{"formula": "wurtzite BeO", "case": "Kᵢ center", "xc": "r²SCAN with HSE06 band edges", "remark": "a lower state may be missing; the carriers may be the host's own; the host's gap may be too narrow; the carriers probably lie mostly on the host's atoms", "(0/+) CTL above the VBM [eV]": 7.04, "(0/+) CTL below the CBM [eV]": 2.52}